Calculated properties

Compound	Case	Theory	Remark	Result
the aqueous reaction HF + AlCl2(PH2)(H2O) → PH3 + AlFCl2(H2O)	undissociated molecules at 1 mol/L in pure water, no explicit solvent	ωB97M-V/C-PCM//B3LYP-D4	checked against only a few measurements	reaction Gibbs energy ΔrG at 25 °C -141.1 kJ mol⁻¹
formation of SeH(GeH3) and GeH2F(OH) from HF and Se(GeH3)(GeH2OH) in aqueous solution	in pure water, 1 M undissociated molecules, continuum solvation only	ωB97M-V/C-PCM//B3LYP-D4	checked against only a few measurements	reaction Gibbs energy ΔrG at 25 °C -12.3 kJ mol⁻¹
formation of CH3COOH and SiF3(OSiH2SiH3) from CH3C(O)OOH and SiF3(SiH2SiH3) in aqueous solution	in pure water, 1 M undissociated molecules, continuum solvation only	PBE0-D3(BJ)/SMD//B3LYP-D4	checked against only a few measurements	reaction Gibbs energy ΔrG at 25 °C -502.7 kJ mol⁻¹
the aqueous reaction S(O)2(OH)(OOH) + Si(SiH3)4 → H2SO4 + Si(SiH3)3(OSiH3)	undissociated molecules at 1 mol/L in pure water, no explicit solvent	PBE0-D3(BJ)/SMD//B3LYP-D4	checked against only a few measurements	reaction Gibbs energy ΔrG at 25 °C -460.7 kJ mol⁻¹
formation of HCl and GeH2(OH)(GeH3) from HOCl and GeH3(GeH3) in aqueous solution	in pure water, 1 M undissociated molecules, continuum solvation only	r2SCAN-D4/SMD//B3LYP-D4	checked against only a few measurements	reaction Gibbs energy ΔrG at 25 °C -267.7 kJ mol⁻¹
aqueous reaction Si(CH3)2(OSiH3)(C(CH3)3) + H2O → Si(OH)(CH3)2(C(CH3)3) + SiH3(OH)	in pure water, 1 M undissociated molecules, continuum solvation only	PBE0-D3(BJ)/SMD//B3LYP-D4	checked against only a few measurements	reaction Gibbs energy ΔrG at 25 °C 9.0 kJ mol⁻¹
formation of Si(OH)(OCH3)(OSiH3)2 and H2O from Si(OH)(CH3)(OSiH3)2 and H2O2 in aqueous solution	in pure water, 1 M undissociated molecules, continuum solvation only	DLPNO-CCSD(T)/CBS//B3LYP-D4 plus ωB97M-V/SMD solvation	checked against only a few measurements	reaction Gibbs energy ΔrG at 25 °C -332.2 kJ mol⁻¹
the aqueous reaction HF + SiH2(NH2)2 → SiHF(NH2)2 + H2	undissociated molecules at 1 mol/L in pure water, no explicit solvent	ωB97M-V/C-PCM//B3LYP-D4	checked against only a few measurements	reaction Gibbs energy ΔrG at 25 °C -135.6 kJ mol⁻¹
formation of HCl and Si(OH)(GeH3)3 from HOCl and SiH(GeH3)3 in aqueous solution	in pure water, 1 M undissociated molecules, continuum solvation only	ωB97M-V/SMD//B3LYP-D4	checked against only a few measurements	reaction Gibbs energy ΔrG at 25 °C -312.0 kJ mol⁻¹; reaction electronic energy -317.3 kJ mol⁻¹
aqueous H2O + Si(OH)3(Si(GeH3)3) reaction that gives Si(OH)4 + SiH(GeH3)3	in pure water, 1 M undissociated molecules, continuum solvation only	ωB97M-V/SMD//B3LYP-D4	checked against only a few measurements	reaction Gibbs energy ΔrG at 25 °C -114.8 kJ mol⁻¹; reaction electronic energy -93.2 kJ mol⁻¹
formation of SiH2(OH)(ONH2) and SiH4 from NH2OH and SiH2(OH)(SiH3) in aqueous solution	in pure water, 1 M undissociated molecules, continuum solvation only	DLPNO-CCSD(T)/CBS//B3LYP-D4 plus ωB97M-V/SMD solvation	checked against only a few measurements	reaction Gibbs energy ΔrG at 25 °C -104.2 kJ mol⁻¹
aqueous reaction CH3C(O)OOH + H10Si5 (SMILES [SiH2]1[SiH2][SiH2][SiH2][SiH2]1) → CH3COOH + H10OSi5 (SMILES O1[SiH2][SiH2][SiH2][SiH2][SiH2]1)	in pure water, 1 M undissociated molecules, continuum solvation only	r2SCAN-D4/SMD//B3LYP-D4	checked against only a few measurements	reaction Gibbs energy ΔrG at 25 °C -469.4 kJ mol⁻¹